Simulation summary

* Li6O2ClBr (P4/mmm, tetragonal): PBE (remark: doubtful) hole eff. mass (directional harmonic avg.) 1.171 m0
* NaLiTa2O6 (Fm-3m, cubic): PBE (remark: doubtful) hole eff. mass (directional harmonic avg.) 1.600 m0
* BaSrHfZrO6 (Pmmm, orthorhombic): PBE (remark: doubtful) hole eff. mass (directional harmonic avg.) 1.277 m0
* ZnTiI6 (R-3, rhombohedral): PBEsol hole eff. mass (directional harmonic avg.) 0.334 m0
* HfZrGe2O8 (C222, orthorhombic): r²SCAN (remark: doubtful) hole eff. mass (directional harmonic avg.) 4.393 m0
* AlAsO4 (P3121), +1.5% biaxial strain in the (0001) plane: PBEsol (remark: doubtful) hole eff. mass (directional harmonic avg.) 3.594 m0
* ZnCdGe2O6 (R3, rhombohedral): PBEsol hole eff. mass (directional harmonic avg.) 2.796 m0
* Al2CS (P3m1): PBE+D3(BJ) (remark: doubtful) hole eff. mass (directional harmonic avg.) 0.535 m0
* Na2SiO3 (Cmc21), +1.2% biaxial strain in the (010) plane: PBEsol+D3 (remark: doubtful) hole eff. mass (directional harmonic avg.) 3.140 m0
* Hf4N4SO (Cm, monoclinic): PBE hole eff. mass (directional harmonic avg.) 2.815 m0
* CdMn2ZnTe4 (R3m): PBE (remark: doubtful: the gap is so narrow that the bands may be inverted) hole eff. mass (directional harmonic avg.) 0.170 m0
* yttrium niobate (YNbO4) (Cmmm, orthorhombic), P = 3 GPa: PBE hole eff. mass (directional harmonic avg.) 2.302 m0